First-principles data

HfTi2SiO8 (Pmmn, #59)
functional: HSE06
calculated minimum direct band gap: 3.331 eV
median optical transition energy E_med: 8.429 eV

Mg5ZnSe3Te3 (P3m1, #156), -0.75% (11-20) biaxial strain
functional: TPSSh
calculated electronic band gap: 2.51 eV

MoRu2Al6 (Fmmm), +1% biaxial strain in the (001) plane
functional: r²SCAN
near-Fermi-level density of states (DOS, window half-width ≈ 0.2 eV): 0.658 states/eV per atom
ΔE vs. the undeformed cell: 2.617 meV/atom
avg. in-plane stress (+ = tension): 2.740 GPa

intermetallic Mg5Pt6Al (Immm, #71)
functional: GGA-PBEsol
formation enthalpy: -0.88 eV/atom

CdSbSe2I (C2/m)
functional: B3PW91
calculated minimum direct band gap: 2.136 eV

magnesium zinc cadmium selenide Mg4Zn3CdSe8 (C2, #5), +4.5% uniaxial deformation along [001], cell otherwise fixed
functional: r2SCAN0
calculated electronic band gap: 3.56 eV

Sn2Cd2Se3Te (C2/m, #12), under 0.5 GPa pressure
functional: PET-OMat-S+D3(BJ) (machine-learned potential)
mean atomic volume: 25.5 Å^3/atom

lanthanum gadolinium tin oxide LaGd2SnO (P4/mmm, #123)
functional: HSE06
remark: not the ground state
near-Fermi-level density of states (DOS, window half-width ≈ 0.2 eV): 0.665 states/eV per atom
spin polarization near the Fermi level: 34.73 %
largest atomic spin magnetic moment: 7.122 Bohr magnetons

intermetallic Hf2VIn (P4/mmm, #123), +0.5% (001) biaxial strain
functional: r2SCAN+rVV10
near-Fermi-level density of states (DOS, window half-width ≈ 0.2 eV): 0.987 states/eV per atom
average vF: 2.975 10⁵ m/s
ΔE vs. the undeformed cell: 0.428 meV/atom
avg. in-plane stress (+ = tension): 0.700 GPa

AgPS (Pnma, #62)
functional: PET-OMat-S (machine-learned potential)
lowest ω_opt(Γ) (< 0 if imaginary): 20.99 cm-1

GeSi3C3Sn (P3m1, #156)
functional: PBEsol+SOC
near-Fermi-level density of states (DOS, window half-width ≈ 0.4 eV): 0.130 states/eV per atom

magnesium copper zinc phosphide Mg3Cu2Zn2P4 (P-3m1, #164), -1.6% strain applied along the [11-20] axis
functional: GGA-PBEsol
calculated electronic band gap: 0.00 eV

intermetallic Ni3Pt2Ag (Cm, #8)
functional: r²SCAN
net magnetic moment μ: 0.50 μB/atom

C4H12Br4CuN2 (C2/c), at 9 GPa
functional: HSE06+D3
remark: without LO-TO splitting
top zone-centre optical mode: 3289 cm-1

Ga4AlSb5 (Cm), +1.5% uniaxial strain along [0001], other dimensions held
functional: GGA-PBEsol
remark: doubtful: it relaxed to a cell whose proportions differ from the given one's by over 8%
ΔE vs. the undeformed cell: 1.932 meV/atom
σ (uniaxial, tension positive): 1.520 GPa

Y3ZrRh4 (P4/mmm), +1% biaxial strain in the (001) plane
functional: GGA-PBEsol
avg. in-plane stress (+ = tension): 2.006 GPa

Y3IrAl3SnGe (P-6, #174), -0.75% strain applied along the [11-20] axis
functional: HISS
calculated electronic band gap: 0.00 eV

AlGa4PAs4 (R3m, #160)
functional: r²SCAN
density ρ: 4.749 g cm⁻³
average nearest-neighbor distance: 2.424 Å
a: 3.978 Å
lattice parameter c: 48.73 Å
avg. NN distance at the Al site (4 neighbors): 2.444 Å

intermetallic Ti3Ga2 (P4/mbm, #127)
functional: r²SCAN
density ρ: 5.776 g cm⁻³
average nearest-neighbor distance: 2.582 Å
a: 6.991 Å
lattice parameter c: 3.330 Å
average Ti-site bond length (first coordination sphere): 2.854 Å

intermetallic RhCo3Ni2Cu6 (I4/mmm, #139)
functional: GGA-PBEsol
K0: 199 GPa

C5H4N2O2 (P21/m), at 2 GPa
functional: r2SCAN+D3(BJ)
remark: doubtful
conduction-band effective mass: 2.82 m₀

C26H16O2 (P2/c, #13)
functional: HSE06+D3(BJ)
calculated minimum direct band gap: 3.348 eV

intermetallic FeCoPt2 (Pmmm, #47)
functional: GGA-PBEsol
net magnetic moment μ: 1.37 μB/atom

potassium bismuth zirconium oxide KBiZr2O6 (R3, #146)
functional: GGA-PBEsol
calculated minimum direct band gap: 3.442 eV

TiMoPtSi3 (Amm2)
functional: LDA
near-Fermi-level density of states (DOS, window half-width ≈ 0.2 eV): 0.582 states/eV per atom

PbGeSeO6 (P312), +0.75% uniaxial strain along [0001]
functional: N12
mean atomic volume: 12.8 Å^3/atom

intermetallic CrRhPtPd (P4mm, #99)
functional: LDA
near-Fermi-level density of states (DOS, window half-width ≈ 0.4 eV): 1.082 states/eV per atom
largest atomic spin magnetic moment: 1.641 Bohr magnetons

Si2CP4 (Aea2, #41)
functional: HSE06
mean atomic volume: 20.8 Å^3/atom

TiGaF6 (R-3)
functional: r²SCAN
remark: without LO-TO splitting
top zone-centre optical mode: 647 cm-1

NaMnPO5 (P-1, #2)
functional: GGA-PBEsol
mean atomic volume: 10.5 Å^3/atom

C16H10ZnN4S4 (C2, #5)
functional: r2SCAN+D3(BJ)
calculated electronic band gap: 2.82 eV

rubidium osmium sulfide Rb3OsS4 (I4/mmm, #139)
functional: r²SCAN
near-Fermi-level density of states (DOS, window half-width ≈ 0.2 eV): 0.566 states/eV per atom
spin polarization near the Fermi level: 53.05 %
largest atomic spin magnetic moment: 0.838 Bohr magnetons